DFT results

crystal & case & theory & remark & In 1s XPS binding energy shift (initial-state approximation) referenced to the mean of all In sites in the defect-free film [eV] & change in the atom's initial-state In 1s binding energy on introducing the defect [eV] \\
\hline
InGaZnO$_{4}$ (amorphous, quench rate = 3 K/ps) & In atom (neighbours O at 2.14, 2.14, 2.17, 2.20 and 2.23 Å; nearest metal Zn at 3.13 Å; 2.63 Å from the defect) at interstitial H (charge +1; as a hydroxyl; nearest metals Ga at 2.3 Å, Ga at 2.4 Å, In at 2.6 Å, Ga at 3.0 Å and Ga at 3.0 Å) & r²SCAN & not checked against measurements; a learned potential made the glass; without the cell's charged background, about 0.2 eV higher per unit of positive charge; with the core hole its sign may differ & 0.64 & 0.39 \\